Calculated properties

r2SCAN + SOC gives Cs2WSe4 (space group Pnma) a valence spin splitting of 0.00 meV, a valence spin splitting coefficient α of 0.00 eV Å, a conduction spin splitting of 0.00 meV and a conduction spin splitting coefficient α of 0.00 eV Å.